DFT results

optB86b-vdW run on indium arsenide InAs [Pa-3], Sn_In, 1 in every 16 substituted (remark: doubtful: it includes the strain energy of another functional's geometry) finished: substitution energy = 0.43 eV
HSE06 run on ReSTe(0 0 1) [F-43m], film 10.2 angstroms in thickness (remark: doubtful: the k-mesh, or the interpolation on it, may be too coarse) finished: vacuum work function = 4.75 eV
MACE-MPA-0 (machine-learned potential) run on titanium tin oxide Ti3SnO8 [C222] finished: bulk modulus K = 170 GPa
r2SCAN run on NiWO4 [P2/c], neutral W-on-Ni antisite, 24-atom cell (remark: not the ground state) finished: cell spin magnetic moment = 7.97 μ_B